Calculated properties

Crystal	Symmetry	Case	Functional	Result
SnZrPb2O6	No. 38	ε_biax = +2% in the (001) plane	HSE06@PBE	calculated smallest direct gap 3.338 eV
TiWC2	No. 156	-	PET-OMat-S (machine-learned potential)	lowest zone-centre optic mode frequency (negative when imaginary) 57.08 1/cm